Q: What does r2SCAN give for K3Ca(PO4)2 (space group No. 12)?
A: The total magnetic moment per atom is 0.07 μ_B/atom.

Task: estimate the r2SCAN+rVV10 result for RbLaZnSe3 (space group No. 63).
Answer: enthalpy of formation -1.65 eV atom⁻¹

Q: What does r2SCAN give for RhIr5 (space group No. 123)?
A: The imaginary part of the dielectric constant due to interband transitions at 0.5 eV is 91, the imaginary part of the dielectric constant due to interband transitions at 0.75 eV is 65, the imaginary part of the dielectric constant due to interband transitions at 1 eV is 47, the imaginary part of the dielectric constant due to interband transitions at 1.25 eV is 38, the imaginary part of the dielectric constant due to interband transitions at 1.5 eV is 37 and the imaginary part of the dielectric constant due to interband transitions at 2 eV is 36.

Q: What does r2SCAN give for Ca3Y2TaN6 (space group No. 12)?
A: The volume is 13.9 Å^3/atom.

Task: estimate the r2SCAN + spin-orbit coupling result for C32H28F6N8O4Zn (space group No. 2).
Answer: spin splitting ΔEVB 0.00 meV, valence-band spin-splitting strength αv 0.00 eV Å, conduction-band spin splitting Δc 0.00 meV and SOC-induced spin-splitting parameter α (conduction band) 0.00 eV Å

Q: What does r2SCAN give for Ru3Se8 (space group No. 148)?
A: The ruthenium 4d density of states at the Fermi energy per eV per ruthenium atom is 0.83 and the selenium 4p density of states at the Fermi energy per eV per selenium atom is 0.35.

Q: What does r2SCAN give for CaCuAgSn2 (space group No. 119)?
A: The Cu 3d electron count per atom (filled states) is 9.8, the occupied Cu 3d band centre relative to EF is -2.89 eV, the Ag 4d electron count per atom (filled states) is 9.8, the occupied Ag 4d band centre relative to EF is -5.34 eV, the Sn 5s electron count per atom (filled states) is 1.6 and the occupied Sn 5s band centre relative to EF is -7.60 eV.

Task: estimate the r2SCAN result for Fe4Ni15Rh (space group No. 123).
Answer: average Bader charge of Fe 0.52 e, average Bader charge of Ni -0.12 e and average Bader charge of Rh -0.32 e

Q: What does r2SCAN give for Hf2Pd9Ag (space group No. 123)?
A: The Hf–Pd nearest-neighbor distance is 2.74 Å, the closest Pd–Pd contact distance is 2.79 Å and the Pd–Ag nearest-neighbor distance is 2.81 Å.

Task: estimate the r2SCAN result for Na2Ca2OsO6 (space group C2/m).
Answer: density of states effective mass for electrons 20 m_e, effective density of states for electrons at room temperature 2.2e+21 cm^-3, energy offset of the next same-spin conduction band 0.50 eV, mh 7.3 m_e, density of states effective mass of holes 7.8 m_e and NV (300 K) 5.4e+20 cm^-3

Q: What does r2SCAN give for ordered Mg0.5Zn0.5O (space group No. 122)?
A: The Zn 3d electron count per atom (filled states) is 9.9, the zinc 3d band centre (filled states only, valence band top at zero) is -4.13 eV, the O 2p electron count per atom (filled states) is 5.5 and the oxygen 2p band centre (filled states only, valence band top at zero) is -2.15 eV.

Task: estimate the r2SCAN+rVV10 shifted to the HSE06 gap result for CsScGeCl6 (space group No. 149).
Answer: direct absorption onset at α = 1 μm⁻¹ 4.38 eV, calculated optical absorption onset relative to Eg 0.00 eV, direct absorption onset at α = 10 μm⁻¹ 4.38 eV, optical absorption coefficient for vertical transitions at a wavelength of 589 nm 0.00 per μm and maximum theoretical PV efficiency for a 0.5-micrometer-thick absorber (direct absorption only) 0.0 %

Q: What does r2SCAN+rVV10 give for C9H9N3O5 (space group P-1)?
A: The mean C Bader volume is 9.0 Å^3, the mean H Bader volume is 5.8 Å^3, the mean O Bader volume is 16.3 Å^3 and the mean N Bader volume is 8.9 Å^3.

Task: estimate the r2SCAN result for Ba2GaSn2 (space group No. 38).
Answer: barium 5d density of states at the Fermi energy per eV per barium atom 0.35, gallium 4s density of states at the Fermi energy per eV per gallium atom 0.044, gallium 4p density of states at the Fermi energy per eV per gallium atom 0.43, tin 5s density of states at the Fermi energy per eV per tin atom 0.050 and tin 5p density of states at the Fermi energy per eV per tin atom 0.39

Task: estimate the r2SCAN+U+rVV10 result for Rb2NaCuBr5 (space group No. 36).
Answer: Rb 4p electron count per atom (filled states) 6.0, rubidium 4p band centre (filled states only, valence band top at zero) -8.99 eV, Cu 3d electron count per atom (filled states) 9.5, copper 3d band centre (filled states only, valence band top at zero) -3.57 eV, Br 4p electron count per atom (filled states) 5.6 and bromine 4p band centre (filled states only, valence band top at zero) -1.19 eV

Q: What does r2SCAN+U give for InTiMoO6 (space group No. 102)?
A: The Mo–O nearest-neighbor distance is 1.91 Å, the Ti–O nearest-neighbor distance is 1.93 Å and the In–O nearest-neighbor distance is 2.09 Å.